First-principles data

Calculations on CaPbNb$_{2}$O$_{6}$ (Amm2) (uniaxial strain ∥ [100]: -3%) with DFT-PBEsol yield a maximum first-shell Ca–neighbour separation r$_{max}$ of 3.070 Å and a mean ε$_{trans}$ of 0.958 %. With DFT-PBE, we obtain for diopside (CaMgSi2O6) (C2/c) (-1.5% uniaxial strain along [010]) a maximum first-shell Ca–neighbour separation r$_{max}$ of 2.801 Å and a mean ε$_{trans}$ of 0.345 %. With DFT-PBE, we obtain for CaSrTi2O6 (Pmm2) (+2.25% uniaxial strain along [100]) a maximum first-shell Ca–neighbour separation r$_{max}$ of 2.454 Å and a mean ε$_{trans}$ of -0.909 %. Calculations on orthorhombic Ca2Si (Pnma) with DFT-PBEsol yield a maximum first-shell Ca–neighbour separation r$_{max}$ of 3.210 Å. With DFT-PBEsol, we obtain for calcium thiogallate (CaGa$_{2}$S$_{4}$) (Cccm) (uniaxial strain ∥ [100]: +1.5%) a maximum first-shell Ca–neighbour separation r$_{max}$ of 3.012 Å and a mean ε$_{trans}$ of -0.328 %. Calculations on Ca$_{3}$CdF$_{8}$ (Cmmm) (uniaxial strain ∥ [001]: -3%) with DFT-PBE yield a maximum first-shell Ca–neighbour separation r$_{max}$ of 2.409 Å and a mean ε$_{trans}$ of 1.063 %. Calculations on CaAgZn (C2/m) (+0.75% (001) biaxial strain) with DFT-PBEsol yield a maximum first-shell Ca–neighbour separation r$_{max}$ of 3.832 Å and a strain perpendicular to the (001) plane of -0.762 %. With DFT-PBE, we obtain for cotunnite-type calcium hydride (Pnma) (-2.4% (010) biaxial strain) a maximum first-shell Ca–neighbour separation r$_{max}$ of 2.608 Å and a strain perpendicular to the (010) plane of 1.417 %. Calculations on Li$_{2}$Ca$_{2}$SbAs (Pmm2) with DFT-PBE yield a maximum first-shell Ca–neighbour separation r$_{max}$ of 3.473 Å. Calculations on CaZn2 (Imma) with DFT-PBEsol yield a maximum first-shell Ca–neighbour separation r$_{max}$ of 3.701 Å. With DFT-r2SCAN, we obtain for CaCo2O4 (Pnma) (-1% uniaxial strain along [100]) a maximum first-shell Ca–neighbour separation r$_{max}$ of 2.397 Å and a mean ε$_{trans}$ of 0.226 %. Calculations on CaZn4Cu (Cmmm) (-0.75% biaxial strain in the (001) plane) with DFT-PBEsol yield a maximum first-shell Ca–neighbour separation r$_{max}$ of 3.339 Å and a strain perpendicular to the (001) plane of 0.410 %. With DFT-r2SCAN, we obtain for SrCaAsI (Pmm2) a maximum first-shell Ca–neighbour separation r$_{max}$ of 2.793 Å. With DFT-PBEsol, we obtain for orthorhombic calcium bromide (uniaxial strain ∥ [010]: +0.5%) a maximum first-shell Ca–neighbour separation r$_{max}$ of 2.892 Å and a mean ε$_{trans}$ of -0.211 %. Calculations on Ca2SrTi3O9 (Amm2) (-3% uniaxial strain along [100]) with DFT-PBEsol yield a maximum first-shell Ca–neighbour separation r$_{max}$ of 2.889 Å and a mean ε$_{trans}$ of 1.247 %. Calculations on PbCl2-type calcium fluoride (uniaxial strain ∥ [010]: -3%) with DFT-r2SCAN yield a maximum first-shell Ca–neighbour separation r$_{max}$ of 2.422 Å and a mean ε$_{trans}$ of 0.788 %.